Simulation summary

* InMo6S8 [R-3], (01-12) surface, ending in S over half a plane of S and Mo: r²SCAN surface energy 0.51 J/m2
* triclinic AgOF(010) surface [No. 2], top layer F, then Ag: r²SCAN surface energy 0.42 J/m2
* SrHf(AsO4)2 [C2/m], (101) surface, ending in 2 O over 2 O and As: r²SCAN surface energy 0.63 J/m2
* hexagonal MgIr₂(101̄0) surface [No. 194], top layer Mg₂Ir, then 2 Ir: r²SCAN surface energy 1.99 J/m2
* monoclinic Ti₆N₅(101̄) surface [No. 12], top layer Ti, then Ti₄N₅: r²SCAN surface energy 1.69 J/m2
* rhombohedral Hf₃NbC₄(011̄2) surface [No. 166], top layer a half-occupied layer of C, then a half-occupied layer of Hf, a half-occupied layer of C and HfNb: r²SCAN surface energy 3.32 J/m2
* hexagonal ZrP(0001) surface, top layer a half-occupied layer of P, then Zr: r²SCAN surface energy 2.09 J/m2
* Cr3Si-type Mo₃Si(211) surface, top layer Mo, then MoSi: r²SCAN surface energy 2.82 J/m2
* low-temperature monoclinic BaBiO₃(111) surface [No. 14], top layer 2 O, then 2 O and O: r²SCAN surface energy 0.65 J/m2
* rhombohedral GaCr(BO₃)₂(101̄4) surface [No. 148], top layer 2 O, then GaCrB₂O₂: r2SCAN+U surface energy 1.05 J/m2
* tetragonal KPb₂Br₅(112) surface [No. 140], top layer a half-occupied layer of Br, then a half-occupied layer of K₂Pb₂, Br, a half-occupied layer of Br and Pb: r2SCAN+rVV10 surface energy 0.30 J/m2
* trigonal La₉Al₃O₂(101̄0) surface [No. 164], top layer a half-occupied layer of LaAl, then 2 La: r²SCAN surface energy 0.97 J/m2
* orthorhombic Sc₂Te₃(103) surface [No. 70], top layer Sc₂Te₃, then Sc₂Te₃: r2SCAN+rVV10 surface energy 0.51 J/m2
* orthorhombic La₄As₂O₃S₆(110) surface [No. 45], top layer S, then As and S: r²SCAN surface energy 0.49 J/m2
* KSbS2 [C2/c], (110) surface, ending in K over S: r2SCAN+rVV10 surface energy 0.27 J/m2
* tetragonal ordered InSb₀.₅As₀.₅(112) surface [No. 115], top layer In₂SbAs, then In₂SbAs: r2SCAN+rVV10 surface energy 0.58 J/m2
* orthorhombic CsAgBr₂(010) surface [No. 63], top layer Br, then Cs: r2SCAN+rVV10 surface energy 0.19 J/m2
* tetragonal Ag₂FeSnS₄(001) surface [No. 121], top layer a half-occupied layer of Ag, then 2 S, pattern: 2 of 2 that end so: r²SCAN surface energy 0.38 J/m2
* tetragonal EuRu₂Si₂(001) surface [No. 139], top layer a half-occupied layer of Eu, then Si: r²SCAN surface energy 1.31 J/m2
* trigonal BaLaZn₂Ge₂(101̄0) surface [No. 164], top layer a half-occupied layer of BaLa, then ZnGe: r²SCAN surface energy 1.15 J/m2
* cubic GdMg₃(111) surface [No. 225], top layer a half-occupied layer of Mg, then Mg and Gd: r²SCAN surface energy 1.12 J/m2
* β-KBiSe₂(101̄1) surface, top layer a half-occupied layer of Bi, then Se: r2SCAN+rVV10 surface energy 0.46 J/m2
* fluorite-type PtAl₂(110) surface, top layer PtAl₂, then PtAl₂: r²SCAN surface energy 1.50 J/m2
* cubic ZrAl₃(110) surface, top layer a half-occupied layer of Al, then ZrAl: r²SCAN surface energy 1.53 J/m2